Si-Si oxidation in SiH(SiH3)(OH)-SiH3 (Si cluster model) by aqueous H2O2 + NH3, 3 extra explicit H2O, preassociated etchant at 1 mol/L, multistep oxidation
functional: ωB97M-V/SMD//B3LYP-D4
remark: this method missed its lab check
Gibbs energy of the reactant complex relative to the separated reactants (25 °C): 21.8 kJ/mol
Gibbs energy of the first transition state relative to the separated reactants (Si-O forms and H transfer, 25 °C): 38.1 kJ/mol
Gibbs energy of the intermediate relative to the separated reactants (adduct, 25 °C): 26.2 kJ/mol
Gibbs energy of the second transition state relative to the separated reactants (Si-O forms, Si-Si breaks, O-O breaks and H transfer, 25 °C): 48.5 kJ/mol
Gibbs energy of the product complex relative to the separated reactants (25 °C): -506.7 kJ/mol

aqueous-phase hydrolysis of the Al-N linkage by H3O⁺ in the AlCl2(H2O)-NHAl(OH)2(H2O) cluster representing AlN, hydrolysis in 1 M etchant with 3 extra explicit solvent waters
functional: PBE0-D3(BJ)/SMD//B3LYP-D4
remark: this method missed its lab check; includes the metal's uptake of water; the metal may hold too few waters; forms with a further bridge, which can be much lower, were left out
Gibbs energy of the reactant complex relative to the separated reactants (25 °C): -17.5 kJ/mol
Gibbs energy of the transition state relative to the separated reactants (Al-N breaks, 25 °C): 37.8 kJ/mol
Gibbs energy of the product complex relative to the separated reactants (25 °C): -75.4 kJ/mol

the aqueous cleavage of the Si-Si bond of SiH2(SiH3)-SiH3 (a cluster model of silicon) by OH⁻, 1 further explicit water, etchant at 1 mol/L, associative path
functional: r²SCAN-D4/SMD//B3LYP-D4
remark: this method missed its lab check; with so few waters the separated reactants lie too high, so the etchant seems too reactive
Gibbs energy of the reactant complex relative to the separated reactants (25 °C): 24.5 kJ/mol
Gibbs energy of the first intermediate relative to the separated reactants (adduct, 25 °C): 6.0 kJ/mol
Gibbs energy of the second transition state relative to the separated reactants (Si-Si breaks, 25 °C): 17.7 kJ/mol
Gibbs energy of the second intermediate relative to the separated reactants (with the bond broken and a new group on the center, 25 °C): 7.0 kJ/mol
Gibbs energy of the third transition state relative to the separated reactants (H transfer, 25 °C): -2.0 kJ/mol
Gibbs energy of the product complex relative to the separated reactants (25 °C): -74.7 kJ/mol

Si-Ge bond breaking by OH⁻(aq) in SiGe modeled as a Si(GeH3)(OH)2-GeH3 cluster, 1 M etchant, no further explicit water, associative path
functional: ωB97M-V/SMD//B3LYP-D4
remark: this method missed its lab check; with so few waters the separated reactants lie too high, so the etchant seems too reactive
Gibbs energy of the reactant complex relative to the separated reactants (25 °C): -55.1 kJ/mol
Gibbs energy of the first transition state relative to the separated reactants (Si-O forms and H transfer, 25 °C): -0.6 kJ/mol
Gibbs energy of the first intermediate relative to the separated reactants (adduct, 25 °C): -55.3 kJ/mol
Gibbs energy of the second intermediate relative to the separated reactants (with the bond broken and a new group on the center, 25 °C): -95.1 kJ/mol
Gibbs energy of the third transition state relative to the separated reactants (H transfer, 25 °C): -76.1 kJ/mol
Gibbs energy of the product complex relative to the separated reactants (25 °C): -138.9 kJ/mol

NH3-assisted hydrolysis of the Si–N bond in the SiCN cluster model Si(CH2SiH3)(OH)2-NHSiH3 in aqueous solution, 3 extra explicit H2O, [etchant] = 1 M, associative pathway
functional: PBE0-D3(BJ)/SMD//B3LYP-D4
remark: this method missed its lab check
Gibbs energy of the reactant complex relative to the separated reactants (25 °C): 11.6 kJ/mol
Gibbs energy of the first transition state relative to the separated reactants (Si-O forms and H transfer, 25 °C): 63.6 kJ/mol
Gibbs energy of the first intermediate relative to the separated reactants (adduct, 25 °C): 58.8 kJ/mol
Gibbs energy of the second transition state relative to the separated reactants (H transfer, 25 °C): 67.8 kJ/mol
Gibbs energy of the second intermediate relative to the separated reactants (adduct, 25 °C): 38.4 kJ/mol
Gibbs energy of the product complex relative to the separated reactants (25 °C): -22.0 kJ/mol

the aqueous cleavage of the Si-Cl bond of Si(SiH3)3-Cl (a cluster model of silicon after a halogen's etch) by acid hydrolysis with H3O⁺, 6 further explicit waters, etchant at 1 mol/L, direct path with no adduct
functional: LC-ωPBE-D3(BJ)/SMD//B3LYP-D4
remark: this method missed its lab check; probably too high, as the hydronium must stay beside the bond
Gibbs energy of the reactant complex relative to the separated reactants (25 °C): 30.4 kJ/mol
Gibbs energy of the transition state relative to the separated reactants (Si-O forms, Si-Cl breaks and H transfer, 25 °C): 48.5 kJ/mol
Gibbs energy of the product complex relative to the separated reactants (25 °C): 32.6 kJ/mol

the aqueous cleavage of the Si-H bond of SiH(GeH3)2-H (a cluster model of SiGe) by HF with H3O⁺, 3 further explicit waters, etchant at 1 mol/L, its parts already together, direct path with no adduct
functional: r²SCAN-D4/SMD//B3LYP-D4
remark: this method missed its lab check
Gibbs energy of the reactant complex relative to the separated reactants (25 °C): 30.1 kJ/mol
Gibbs energy of the transition state relative to the separated reactants (Si-F forms, Si-H breaks and 3 H transfers, 25 °C): 89.7 kJ/mol
Gibbs energy of the product complex relative to the separated reactants (25 °C): -25.8 kJ/mol

aqueous cleavage of the Al-O bond of Al(OH)2(H2O)-OSi(OH)3 (a cluster model of a silicate of Al) by acid hydrolysis with H3O⁺, hydrolysis in 1 M etchant with 3 extra explicit solvent waters
functional: ωB97M-V/SMD//B3LYP-D4
remark: this method missed its lab check; includes the metal's uptake of water; the metal may hold too few waters; forms with a further bridge, which can be much lower, were left out
Gibbs energy of the reactant complex relative to the separated reactants (25 °C): -24.9 kJ/mol
Gibbs energy of the product complex relative to the separated reactants (25 °C): 0.3 kJ/mol

edge-site SiH(OH)-Si bond of a Si10 cluster model of H-terminated Si(100), oxidized in water by a H2O2 + NH3 mixture, 3 extra explicit H2O, preassociated etchant at 1 mol/L, multistep oxidation
functional: ωB97M-V/C-PCM//B3LYP-D4
remark: this method missed its lab check
Gibbs energy of the reactant complex relative to the separated reactants (25 °C): 21.6 kJ/mol
Gibbs energy of the first transition state relative to the separated reactants (Si-O forms, 25 °C): 56.2 kJ/mol
Gibbs energy of the intermediate relative to the separated reactants (adduct, 25 °C): 39.3 kJ/mol
Gibbs energy of the second transition state relative to the separated reactants (Si-O forms, Si-Si breaks, O-O breaks and H transfer, 25 °C): 41.7 kJ/mol
Gibbs energy of the product complex relative to the separated reactants (25 °C): -479.5 kJ/mol

aqueous-phase reaction of HF2⁻ with GeH2(GeH3)-GeH3 (Ge cluster model) that breaks the Ge-Ge bond, direct mechanism with no adduct intermediate, 4 additional explicit waters, etchant concentration 1 mol/L
functional: PBE0-D3(BJ)/SMD//B3LYP-D4
remark: this method missed its lab check
Gibbs energy of the reactant complex relative to the separated reactants (25 °C): 24.2 kJ/mol
Gibbs energy of the intermediate relative to the separated reactants (with the bond broken and a new group on the center, 25 °C): 141.7 kJ/mol

Si-Ge bond-breaking step in wet etching of SiGe (modeled by the Si(OH)3-Ge(GeH3)3 cluster) by liquid water, associative reaction in pure water with 3 more waters included explicitly
functional: ωB97M-V/C-PCM//B3LYP-D4
remark: this method missed its lab check
Gibbs energy of the reactant complex relative to the separated reactants (25 °C): 9.9 kJ/mol
Gibbs energy of the first transition state relative to the separated reactants (Si-O forms, 25 °C): 62.6 kJ/mol
Gibbs energy of the first intermediate relative to the separated reactants (adduct, 25 °C): 61.0 kJ/mol
Gibbs energy of the second transition state relative to the separated reactants (Si-Ge breaks, 25 °C): 59.1 kJ/mol
Gibbs energy of the second intermediate relative to the separated reactants (with the bond broken and a new group on the center, 25 °C): 47.2 kJ/mol
Gibbs energy of the third transition state relative to the separated reactants (H transfer, 25 °C): 68.3 kJ/mol

Si-Si bond cleavage in Si(SiH3)(OH)2-SiH3 (a cluster model of silicon) by OH⁻ in aqueous solution, 4 extra explicit H2O, [etchant] = 1 M, associative pathway
functional: r²SCAN-D4/SMD//B3LYP-D4
remark: this method missed its lab check
Gibbs energy of the reactant complex relative to the separated reactants (25 °C): -27.4 kJ/mol
Gibbs energy of the first transition state relative to the separated reactants (Si-O forms, 25 °C): 31.8 kJ/mol
Gibbs energy of the first intermediate relative to the separated reactants (adduct, 25 °C): 12.9 kJ/mol
Gibbs energy of the second intermediate relative to the separated reactants (with the bond broken and a new group on the center, 25 °C): -17.4 kJ/mol
Gibbs energy of the third transition state relative to the separated reactants (H transfer, 25 °C): -21.9 kJ/mol
Gibbs energy of the product complex relative to the separated reactants (25 °C): -124.3 kJ/mol

F⁻-induced Ge-H bond rupture in the GeH(SiH3)2-H cluster of SiGe, with NH4⁺, in water, microsolvated by 3 additional H2O, c(preassociated etchant) = 1 mol/L, direct path without an adduct
functional: PBE0-D3(BJ)/SMD//B3LYP-D4
remark: this method missed its lab check
Gibbs energy of the reactant complex relative to the separated reactants (25 °C): 28.6 kJ/mol
Gibbs energy of the transition state relative to the separated reactants (Ge-F forms, Ge-N forms, Ge-H breaks and H transfer, 25 °C): 142.8 kJ/mol
Gibbs energy of the product complex relative to the separated reactants (25 °C): 66.9 kJ/mol